Calculated properties

At the r2SCAN meta-GGA level, ScSiO3 [P-31m] shows a net moment of 0.00 μB/atom.

At the HSE06 hybrid DFT level, La3AlS6 [Cmc21] shows a net moment of 0.00 μB/atom.

At the r²SCAN+rVV10 level, Zn₃CuLa [Cmcm] shows a net moment of 0.00 μB/atom.

At the r2SCAN meta-GGA level, Ba8IrO2 [C2/m] (remark: the magnetic order is undecided) shows a net moment of 0.05 μB/atom.

At the r2SCAN meta-GGA level, Ni₅Fe₄ [I4/mmm] shows a net moment of 1.64 μB/atom.

At the r²SCAN+rVV10 level, CrSmO₄Br [C2/m] (remark: 4f moments left out) shows a net moment of 0.00 μB/atom.

According to r²SCAN+rVV10, HoTeI [Pmmn] (remark: 4f moments left out) has a net moment of 0.00 μB/atom.

At the DFT (PBEsol) level, SnLa₂S₅ [Pbam] shows a net moment of 0.00 μB/atom.

According to r²SCAN+rVV10, CrSmO₄Cl [C2/m] (remark: 4f moments left out) has a net moment of 0.00 μB/atom.

At the HSE06 hybrid DFT level, AlY₂₄La₇O₄₈ [R3̄] shows a net moment of 0.00 μB/atom.

At the r²SCAN+U level, VNi₂₄Sr₂₃O₇₂ [P1] (remark: the magnetic order is undecided) shows a net moment of 0.03 μB/atom.

According to HSEsol, kesterite-type CZTS has a net moment of 0.00 μB/atom.